We ran scalar-relativistic r2SCAN on an isolated Br⁰–Nb⁰ atom pair (minimum-energy electronic state among those found) and found that its gap from the lowest to the next electron configuration found with the atoms 1.6 Å apart is 0.25 eV, its gap from the lowest to the next electron configuration found with the atoms 1.8 Å apart is 0.21 eV, its gap from the lowest to the next electron configuration found with the atoms 2 Å apart is 0.53 eV and its gap from the lowest to the next electron configuration found with the atoms 2.2 Å apart is 0.35 eV.
We ran scalar-relativistic r2SCAN on an isolated Ar⁰–V⁰ atom pair (minimum-energy electronic state among those found) and found that its gap from the lowest to the next electron configuration found with the atoms 0.25 Å apart is 0.16 eV, its gap from the lowest to the next electron configuration found with the atoms 0.3 Å apart is 0.28 eV, its gap from the lowest to the next electron configuration found with the atoms 0.35 Å apart is 0.82 eV, its gap from the lowest to the next electron configuration found with the atoms 0.4 Å apart is 0.19 eV, its gap from the lowest to the next electron configuration found with the atoms 0.7 Å apart is 0.74 eV and its gap from the lowest to the next electron configuration found with the atoms 0.8 Å apart is 0.21 eV.
When an isolated Fe⁰–Os⁰ atom pair (minimum-energy electronic state among those found) is calculated with scalar-relativistic r2SCAN, the gap from the lowest to the next electron configuration found with the atoms 1.4 Å apart is 0.60 eV, the gap from the lowest to the next electron configuration found with the atoms 1.5 Å apart is 0.26 eV, the gap from the lowest to the next electron configuration found with the atoms 1.6 Å apart is 0.13 eV, the gap from the lowest to the next electron configuration found with the atoms 1.8 Å apart is 0.01 eV and the gap from the lowest to the next electron configuration found with the atoms 2 Å apart is 0.62 eV.
We ran scalar-relativistic r2SCAN on an isolated B⁰–Cd⁰ atom pair (minimum-energy electronic state among those found) and found that its gap from the lowest to the next electron configuration found with the atoms 1.3 Å apart is 0.41 eV, its gap from the lowest to the next electron configuration found with the atoms 1.4 Å apart is 0.35 eV, its gap from the lowest to the next electron configuration found with the atoms 1.5 Å apart is 0.25 eV, its gap from the lowest to the next electron configuration found with the atoms 1.6 Å apart is 0.11 eV, its gap from the lowest to the next electron configuration found with the atoms 1.8 Å apart is 0.25 eV and its gap from the lowest to the next electron configuration found with the atoms 2 Å apart is 0.65 eV.
When an isolated Xe⁰–Lu⁰ atom pair (minimum-energy electronic state among those found) is calculated with scalar-relativistic r2SCAN, the gap from the lowest to the next electron configuration found with the atoms 0.4 Å apart is 0.83 eV, the gap from the lowest to the next electron configuration found with the atoms 0.45 Å apart is 0.81 eV, the gap from the lowest to the next electron configuration found with the atoms 0.5 Å apart is 0.97 eV, the gap from the lowest to the next electron configuration found with the atoms 1.2 Å apart is 0.90 eV, the gap from the lowest to the next electron configuration found with the atoms 1.3 Å apart is 0.07 eV and the gap from the lowest to the next electron configuration found with the atoms 1.4 Å apart is 0.89 eV.
When an isolated pair of neutral Ir and Pb atoms (lowest electronic state found) is calculated with scalar-relativistic r2SCAN, the gap from the lowest to the next electron configuration found with the atoms 0.45 Å apart is 0.81 eV, the gap from the lowest to the next electron configuration found with the atoms 0.5 Å apart is 0.35 eV, the gap from the lowest to the next electron configuration found with the atoms 0.6 Å apart is 0.64 eV, the gap from the lowest to the next electron configuration found with the atoms 1 Å apart is 0.77 eV, the gap from the lowest to the next electron configuration found with the atoms 1.1 Å apart is 0.42 eV and the gap from the lowest to the next electron configuration found with the atoms 1.2 Å apart is 0.74 eV.
We ran scalar-relativistic r2SCAN on an isolated H⁰–Lu⁰ atom pair (minimum-energy electronic state among those found) and found that its gap from the lowest to the next electron configuration found with the atoms 0.07 Å apart is 0.02 eV, its gap from the lowest to the next electron configuration found with the atoms 0.1 Å apart is 0.01 eV, its gap from the lowest to the next electron configuration found with the atoms 0.125 Å apart is 0.01 eV, its gap from the lowest to the next electron configuration found with the atoms 0.15 Å apart is 0.03 eV, its gap from the lowest to the next electron configuration found with the atoms 0.2 Å apart is 0.05 eV and its gap from the lowest to the next electron configuration found with the atoms 0.25 Å apart is 0.09 eV.
When an isolated K⁰–Rb⁰ atom pair (minimum-energy electronic state among those found) is calculated with scalar-relativistic r2SCAN, the gap from the lowest to the next electron configuration found with the atoms 2.2 Å apart is 0.99 eV, the gap from the lowest to the next electron configuration found with the atoms 2.4 Å apart is 0.86 eV, the gap from the lowest to the next electron configuration found with the atoms 2.6 Å apart is 0.78 eV, the gap from the lowest to the next electron configuration found with the atoms 2.8 Å apart is 0.74 eV, the gap from the lowest to the next electron configuration found with the atoms 3 Å apart is 0.70 eV and the gap from the lowest to the next electron configuration found with the atoms 3.25 Å apart is 0.67 eV.
When an isolated Ca⁰–Re⁰ atom pair (minimum-energy electronic state among those found) is calculated with scalar-relativistic r2SCAN, the gap from the lowest to the next electron configuration found with the atoms 0.9 Å apart is 0.31 eV, the gap from the lowest to the next electron configuration found with the atoms 1.2 Å apart is 0.30 eV, the gap from the lowest to the next electron configuration found with the atoms 1.3 Å apart is 0.43 eV, the gap from the lowest to the next electron configuration found with the atoms 1.6 Å apart is 0.44 eV, the gap from the lowest to the next electron configuration found with the atoms 1.8 Å apart is 0.57 eV and the gap from the lowest to the next electron configuration found with the atoms 2 Å apart is 0.87 eV.
When an isolated Si⁰–P⁰ atom pair (minimum-energy electronic state among those found) is calculated with scalar-relativistic r2SCAN, the gap from the lowest to the next electron configuration found with the atoms 0.45 Å apart is 0.94 eV and the gap from the lowest to the next electron configuration found with the atoms 1.8 Å apart is 0.64 eV.
When an isolated pair of neutral Re and Pb atoms (lowest electronic state found) is calculated with scalar-relativistic r2SCAN, the gap from the lowest to the next electron configuration found with the atoms 0.45 Å apart is 0.79 eV, the gap from the lowest to the next electron configuration found with the atoms 1.3 Å apart is 0.90 eV, the gap from the lowest to the next electron configuration found with the atoms 1.4 Å apart is 0.04 eV, the gap from the lowest to the next electron configuration found with the atoms 1.6 Å apart is 0.39 eV and the gap from the lowest to the next electron configuration found with the atoms 1.8 Å apart is 0.64 eV.
When an isolated H⁰–Y⁰ atom pair (minimum-energy electronic state among those found) is calculated with scalar-relativistic r2SCAN, the gap from the lowest to the next electron configuration found with the atoms 1.2 Å apart is 0.58 eV, the gap from the lowest to the next electron configuration found with the atoms 1.3 Å apart is 0.48 eV, the gap from the lowest to the next electron configuration found with the atoms 1.4 Å apart is 0.40 eV and the gap from the lowest to the next electron configuration found with the atoms 1.5 Å apart is 0.32 eV.
We ran scalar-relativistic r2SCAN on an isolated Si⁰–Cu⁰ atom pair (minimum-energy electronic state among those found) and found that its gap from the lowest to the next electron configuration found with the atoms 0.35 Å apart is 0.88 eV, its gap from the lowest to the next electron configuration found with the atoms 0.45 Å apart is 0.92 eV, its gap from the lowest to the next electron configuration found with the atoms 0.7 Å apart is 0.13 eV, its gap from the lowest to the next electron configuration found with the atoms 0.8 Å apart is 0.70 eV, its gap from the lowest to the next electron configuration found with the atoms 1.2 Å apart is 0.83 eV and its gap from the lowest to the next electron configuration found with the atoms 1.3 Å apart is 0.49 eV.
We ran scalar-relativistic r2SCAN on an isolated K⁰–Ga⁰ atom pair (minimum-energy electronic state among those found) and found that its gap from the lowest to the next electron configuration found with the atoms 0.2 Å apart is 0.26 eV, its gap from the lowest to the next electron configuration found with the atoms 0.25 Å apart is 0.96 eV, its gap from the lowest to the next electron configuration found with the atoms 0.3 Å apart is 0.27 eV, its gap from the lowest to the next electron configuration found with the atoms 0.45 Å apart is 0.06 eV, its gap from the lowest to the next electron configuration found with the atoms 0.5 Å apart is 0.08 eV and its gap from the lowest to the next electron configuration found with the atoms 2.2 Å apart is 0.72 eV.
We ran scalar-relativistic r2SCAN on an isolated Y⁰–I⁰ atom pair (minimum-energy electronic state among those found) and found that its gap from the lowest to the next electron configuration found with the atoms 1.3 Å apart is 0.12 eV, its gap from the lowest to the next electron configuration found with the atoms 1.4 Å apart is 0.11 eV, its gap from the lowest to the next electron configuration found with the atoms 1.5 Å apart is 0.06 eV, its gap from the lowest to the next electron configuration found with the atoms 1.6 Å apart is 0.35 eV, its gap from the lowest to the next electron configuration found with the atoms 1.8 Å apart is 0.19 eV and its gap from the lowest to the next electron configuration found with the atoms 2 Å apart is 0.29 eV.
We ran scalar-relativistic r2SCAN on an isolated He⁰–Ag⁰ atom pair (minimum-energy electronic state among those found) and found that its gap from the lowest to the next electron configuration found with the atoms 0.07 Å apart is 0.20 eV, its gap from the lowest to the next electron configuration found with the atoms 0.1 Å apart is 0.27 eV, its gap from the lowest to the next electron configuration found with the atoms 0.125 Å apart is 0.32 eV, its gap from the lowest to the next electron configuration found with the atoms 0.15 Å apart is 0.34 eV, its gap from the lowest to the next electron configuration found with the atoms 0.2 Å apart is 0.38 eV and its gap from the lowest to the next electron configuration found with the atoms 0.25 Å apart is 0.52 eV.
When an isolated B⁰–N⁰ atom pair (minimum-energy electronic state among those found) is calculated with scalar-relativistic r2SCAN, the gap from the lowest to the next electron configuration found with the atoms 0.07 Å apart is 0.81 eV, the gap from the lowest to the next electron configuration found with the atoms 0.15 Å apart is 0.13 eV and the gap from the lowest to the next electron configuration found with the atoms 1.1 Å apart is 0.38 eV.
When an isolated Cd⁰–Cs⁰ atom pair (minimum-energy electronic state among those found) is calculated with scalar-relativistic r2SCAN, the gap from the lowest to the next electron configuration found with the atoms 0.35 Å apart is 0.60 eV, the gap from the lowest to the next electron configuration found with the atoms 0.5 Å apart is 0.13 eV, the gap from the lowest to the next electron configuration found with the atoms 0.6 Å apart is 0.27 eV, the gap from the lowest to the next electron configuration found with the atoms 0.7 Å apart is 0.14 eV, the gap from the lowest to the next electron configuration found with the atoms 0.8 Å apart is 0.06 eV and the gap from the lowest to the next electron configuration found with the atoms 0.9 Å apart is 0.31 eV.
When an isolated Cu⁰–Cs⁰ atom pair (minimum-energy electronic state among those found) is calculated with scalar-relativistic r2SCAN, the gap from the lowest to the next electron configuration found with the atoms 0.5 Å apart is 0.97 eV, the gap from the lowest to the next electron configuration found with the atoms 0.6 Å apart is 0.55 eV, the gap from the lowest to the next electron configuration found with the atoms 0.7 Å apart is 0.09 eV, the gap from the lowest to the next electron configuration found with the atoms 0.8 Å apart is 0.45 eV, the gap from the lowest to the next electron configuration found with the atoms 0.9 Å apart is 0.86 eV and the gap from the lowest to the next electron configuration found with the atoms 1.2 Å apart is 0.93 eV.
We ran scalar-relativistic r2SCAN on an isolated pair of neutral Se and Re atoms (lowest electronic state found) and found that its gap from the lowest to the next electron configuration found with the atoms 0.35 Å apart is 0.61 eV, its gap from the lowest to the next electron configuration found with the atoms 0.4 Å apart is 0.35 eV, its gap from the lowest to the next electron configuration found with the atoms 0.5 Å apart is 0.41 eV, its gap from the lowest to the next electron configuration found with the atoms 0.9 Å apart is 0.98 eV, its gap from the lowest to the next electron configuration found with the atoms 1 Å apart is 0.77 eV and its gap from the lowest to the next electron configuration found with the atoms 1.1 Å apart is 0.90 eV.
When an isolated pair of neutral S atoms (lowest electronic state found) is calculated with scalar-relativistic r2SCAN, the gap from the lowest to the next electron configuration found with the atoms 0.15 Å apart is 0.25 eV, the gap from the lowest to the next electron configuration found with the atoms 0.4 Å apart is 0.70 eV, the gap from the lowest to the next electron configuration found with the atoms 0.5 Å apart is 0.98 eV, the gap from the lowest to the next electron configuration found with the atoms 0.6 Å apart is 0.84 eV, the gap from the lowest to the next electron configuration found with the atoms 0.7 Å apart is 0.71 eV and the gap from the lowest to the next electron configuration found with the atoms 0.8 Å apart is 0.08 eV.
When an isolated Nb⁰–Ru⁰ atom pair (minimum-energy electronic state among those found) is calculated with scalar-relativistic r2SCAN, the gap from the lowest to the next electron configuration found with the atoms 1.3 Å apart is 0.12 eV, the gap from the lowest to the next electron configuration found with the atoms 1.4 Å apart is 0.13 eV, the gap from the lowest to the next electron configuration found with the atoms 1.8 Å apart is 0.70 eV and the gap from the lowest to the next electron configuration found with the atoms 2 Å apart is 0.84 eV.
When an isolated pair of neutral Re and Au atoms (lowest electronic state found) is calculated with scalar-relativistic r2SCAN, the gap from the lowest to the next electron configuration found with the atoms 1.1 Å apart is 0.25 eV, the gap from the lowest to the next electron configuration found with the atoms 1.2 Å apart is 0.13 eV, the gap from the lowest to the next electron configuration found with the atoms 1.3 Å apart is 0.27 eV, the gap from the lowest to the next electron configuration found with the atoms 1.5 Å apart is 0.01 eV, the gap from the lowest to the next electron configuration found with the atoms 1.6 Å apart is 0.30 eV and the gap from the lowest to the next electron configuration found with the atoms 1.8 Å apart is 0.04 eV.
We ran scalar-relativistic r2SCAN on an isolated Tc⁰–In⁰ atom pair (minimum-energy electronic state among those found) and found that its gap from the lowest to the next electron configuration found with the atoms 0.35 Å apart is 0.64 eV, its gap from the lowest to the next electron configuration found with the atoms 0.4 Å apart is 0.70 eV, its gap from the lowest to the next electron configuration found with the atoms 0.45 Å apart is 0.59 eV, its gap from the lowest to the next electron configuration found with the atoms 0.5 Å apart is 0.06 eV, its gap from the lowest to the next electron configuration found with the atoms 0.7 Å apart is 0.83 eV and its gap from the lowest to the next electron configuration found with the atoms 0.8 Å apart is 0.55 eV.